Compound	Space group	System	Method	Remark	Isotropic ¹⁷⁷Hf hyperfine coupling a [MHz]	Axial ¹⁷⁷Hf hyperfine coupling b (A∥ = a + 2b) [MHz]
monoclinic HfO₂	P2₁/c	complex formed by oxygen-site fluorine and the nitrogen interstitial, charge +1, spin 1/2, on the O site with 3 Hf at a mean 2.08 Å, about C1 symmetry, nucleus: Hf with 7 O at 2.04 to 2.31 Å and 1 N at 2.78 Å, 2.78 Å from the atom with the most spin	HSE06	this charge is never the stable one; the isotropic part lacks core polarization	-3.53	0.62